First-principles data

compound  space group  method  calculated direct band gap [eV]
Br1 Li2 N3  P4/mbm, No. 127  mBEEF  4.046